Simulation summary

Task: estimate the scalar-relativistic MP2 result for a free pair of neutral bromine and thallium atoms (lowest electronic state found, spin-unrestricted) (remark: unlike r2SCAN's).
Answer: net number of unpaired spins (0.5 Å apart) 2, net number of unpaired spins (0.6 Å apart) 0.00 and net number of unpaired spins (0.7 Å apart) 0.00

Q: What does transition-state theory on optB88-vdW//r²SCAN+rVV10 (no better than guessing on published processes) give for the initial uptake of MoOCl4 after the inhibitor acetylacetone (enol) (100 Pa; a layer with a one-molecule gap in each cell wherever it stays) on pristine TiN(100) against an amorphous SiO2 surface carrying 4.1 OH groups per nm² (precursor at 10 Pa) (remark: r2SCAN+rVV10 missed its lab check on sticking probabilities; first steps on ideal surfaces, not a film's selectivity; one patch of a glass that a learned potential made; the slab has a lower form; this approach missed its lab check on selectivity; uptake on TiN(100) may be too high)?
A: The log10 of the uptake rate on TiN(100) over that on SiO2 (250 °C) is 1.1 and the log10 of the uptake rate on TiN(100) over that on SiO2 (400 °C) is 1.9.

Q: What does scalar-relativistic r²SCAN give for an isolated pair of neutral Sr and Sn atoms (lowest electronic state found, positive if the Sn end is positive)?
A: The dipole moment (1.3 Å apart) is -7.72 D, the dipole moment (1.4 Å apart) is -7.75 D, the dipole moment (1.5 Å apart) is -7.76 D, the dipole moment (1.6 Å apart) is -7.79 D, the dipole moment (1.8 Å apart) is -7.97 D and the dipole moment (2 Å apart) is -8.34 D.

Q: What does r2SCAN give for the Ru_i defect in hexagonal Zr (space group P63/mmc)?
A: The magnetic moment of Ru is 0.0 μB, the relaxation volume is 17.1 Å³ and the shortest Ru-Zr distance is 2.37 Å.

Q: What does HSE06 give for a vacancy of C next to interstitial H in 4H-SiC (space group P63mc) (in its lowest form at each charge) (remark: not checked against measurements)?
A: The transition level above valence band (+1/0) is 2.03 eV, the pressure coefficient of the transition level's height above the valence band (+1/0) is 1 meV/GPa and the pressure coefficient of the transition level's depth below the conduction band (+1/0) is 1 meV/GPa.

Task: estimate the HSE06 result for the C_i defect in monoclinic Al3N4Y (space group Cm) (an ordered alloy, with the pure elements as reservoirs) (remark: a lower state may be missing; not checked against measurements).
Answer: formation energy with Fermi level at valence band top (charge -1) 5.84 eV and formation energy with Fermi level at valence band top (charge -2) 8.86 eV

Q: What does r²SCAN+rVV10 give for a Br atom (bonded to 3 W of the surface) of reacted HBr (split into Br (on W) and H (on W)) on bare W(110) (coverage 0.88 per nm²) (remark: other products may be lower)?
A: The shortest bond length Br-W (to the surface) is 2.65 Å, the longest bond length Br-W (to the surface) is 2.72 Å and the height above the adsorbate-free surface's top heavy atom is 2.1 Å.

Task: estimate the LAK on r²SCAN geometries result for an O atom (bonded to 3 In and 1 Zn; 2.50 Å from the defect) at an O vacancy (charge +2; the missing O was bonded to 2 In and 1 Ga; nearest metals In at 2.6 Å, In at 2.6 Å, Zn at 2.8 Å, In at 2.9 Å and Ga at 3.1 Å) in InGaZnO4 quenched into the amorphous state at 270 K ps⁻¹ (remark: such values missed their lab check; a learned potential made the glass; the sign means little, as η is near 1).
Answer: quadrupole coupling C_Q of ¹⁷O 2.17 MHz

Q: What does LC-ωPBE-D3(BJ)/SMD//B3LYP-D4 give for the aqueous cleavage of the Hf-O bond of Hf(OH)3-OHf(OH)3 (a cluster model of HfO2) by acid hydrolysis with H3O⁺ (1 further explicit water, etchant at 1 mol/L, hydrolysis) (remark: this method missed its lab check; includes the metal's uptake of water; the metal may hold too few waters; with so few waters the separated reactants lie too high, so the etchant seems too reactive; forms with a further bridge, which can be much lower, were left out)?
A: The Gibbs energy of the reactant complex relative to the separated reactants (25 °C) is -82.1 kJ/mol, the Gibbs energy of the transition state relative to the separated reactants (Hf-O breaks, 25 °C) is -25.0 kJ/mol and the Gibbs energy of the product complex relative to the separated reactants (25 °C) is -30.0 kJ/mol.

Task: estimate the scalar-relativistic MP2 result for a free pair of neutral cobalt and tungsten atoms (lowest electronic state found, classical scattering by the repulsive part of the potential, by centre-of-mass energy) (remark: not checked against measurements; far from CCSD(T), as second order isn't enough).
Answer: momentum-transfer cross section (at 100 eV) 3.84 Å² and momentum-transfer cross section (at 300 eV) 2.60 Å²

Q: What does ωB97M-V//ωB97X-D3(BJ) give for the gas-phase dissociative ionization e⁻ + Zr(CF3)(OMe)3 → Zr(OMe)3⁺ + CF3 + 2 e⁻ (remark: not checked against measurements)?
A: The thermochemical threshold energy at 0 K is 9.21 eV.

Q: What does optB88-vdW//r²SCAN+rVV10 give for the reaction [C5H6O2]H* + MoCl5 → [C5H6O2]MoCl4* + HCl at a full inhibitor layer of acetylacetone (enol) (bound by Hacac → C5H7O2* + ½ H2; 2.4 per nm²) on bare (111) face of platinum (1.67 nm² cell) (remark: not checked against measurements)?
A: The transition-state energy (relative to the separated reactants) is -0.11 eV, the activation barrier (from the adsorbed state) is 0.79 eV, the reaction energy (from the separated reactants to the adsorbed products) is -0.55 eV and the reaction energy (from the separated reactants to the separated products) is -0.08 eV.

Task: estimate the scalar-relativistic r²SCAN result for an isolated pair of neutral S and Y atoms (lowest electronic state found).
Answer: highest occupied orbital energy (1.1 Å apart) -3.15 eV, highest occupied orbital energy (1.2 Å apart) -2.54 eV, highest occupied orbital energy (1.3 Å apart) -3.00 eV, highest occupied orbital energy (1.4 Å apart) -3.46 eV, highest occupied orbital energy (1.5 Å apart) -3.44 eV and highest occupied orbital energy (1.6 Å apart) -3.53 eV

Task: estimate the HSE06-D3(BJ)//r²SCAN+rVV10 result for the reaction O-H* + MoOF4 → O-MoF4(OH)* on amorphous MoO3 with 4.1 OH per nm² (a model of molybdenum's native oxide) (1.46 nm² cell) (remark: not checked against measurements; one patch of a glass that a learned potential made).
Answer: reaction energy (from the separated reactants to the adsorbed products) -0.10 eV

Task: estimate the r²SCAN on HSE06 geometries result for the P_Ga defect in cubic AsGa (charge +1, spin 1/2, about C3v symmetry, nucleus: P with 4 As at 2.42 to 2.46 Å, part of the defect, 2.46 Å from the atom with the most spin) (remark: the isotropic part lacks core polarization).
Answer: isotropic ³¹P hyperfine coupling a 2821 MHz and axial ³¹P hyperfine coupling b (A∥ = a + 2b) 11.9 MHz

Task: estimate the ωB97M-V//ωB97X-D3(BJ) result for gaseous LuBr3 (name: lutetium tribromide).
Answer: Lu 6s share of the extra electron's orbital in the relaxed anion 47 %, Lu 5d share of the extra electron's orbital in the relaxed anion 23 %, Br 4p share of the extra electron's orbital in the relaxed anion 6 %, share of the extra electron's orbital in the relaxed anion that lies outside the free atoms' occupied shells 23 % and root-mean-square radius of the extra electron's orbital in the relaxed anion 2.1 Å

Q: What does LDA give for Al0.67Sc0.33N (wurtzite), Ga content 8.33% of cation sites ((0001) film at +2% biaxial strain, one quasi-random Al28Sc16Ga4N48 cell, uniform polarization reversal through the layered hexagonal structure) (remark: not checked against measurements)?
A: The switching barrier is 87.7 meV per formula unit and the energy of the reversed state relative to the start, with the dopants left in place is 3.0 meV per formula unit.

Q: What does PBE0-D3(BJ) give for the gas-phase reaction TaCl4(NH2) → TaCl3(NH2) + Cl?
A: The bond dissociation enthalpy at 298 K is 379.7 kJ/mol and the reaction entropy at 298 K and 1 bar is 159 J/(mol K).

Task: estimate the r²SCAN+rVV10 result for the reaction Si-H + HBr → Si-Br + H2 of one molecule with one Si-H bond in a-SiN:H with 20 at.% H (Si44N62H26 model) (at one 1.48 Å bond picked as typical, with the attacked Si bonded to 1 H and 3 N, and the leaving H to 1 Si, in the product) (remark: the glass is a bond-switching model).
Answer: Bader charge of the attacked Si 3.00 e and Bader charge of the molecule's Br -0.69 e

Q: What does vdW-DF2 give for Co(0001) with adsorbed CF2 and no other surface species or termination layer (coverage 1.19 per nm², intact) (remark: at best metastable, as a reacted form is lower in r2SCAN+rVV10)?
A: The shortest bond from adsorbate C to surface Co is 1.98 Å.

Task: estimate the r2SCAN result for wurtzite GaN with Lu on 16.7% of the cation sites (stress-free, one quasi-random Ga40Lu8N48 cell) (remark: not checked against measurements).
Answer: electromechanical coupling kt² 4.4 %

Task: estimate the rev-vdW-DF2 result for Al(CH3) adsorbed on Al-terminated γ-TiAl(110) (remark: this method missed its lab check).
Answer: formation energy (against Al(s), CH4(g) and H2(g)) -0.28 eV

Q: What does r2SCAN give for Mg_In–Si_In in bixbyite In2O3 (space group Ia-3) (charge 0, on the In site with 6 O at 2.13 to 2.23 Å)?
A: The Bader charge of In (one atom 4.6 Å from the defect's centre) is 1.93 e and the Bader charge of In (one atom 5.7 Å from the defect's centre) is 1.92 e.

Task: estimate the HSE06 result for F_O–H_i in low quartz (O2Si) (in its lowest form at each charge) (remark: the pair may not be bound; energies and stresses disagree on it; not checked against measurements).
Answer: relaxation volume (charge -2, Fermi level at the valence band top) 15.4 Å³ and relaxation volume (charge -2, Fermi level at the conduction band bottom) -18.2 Å³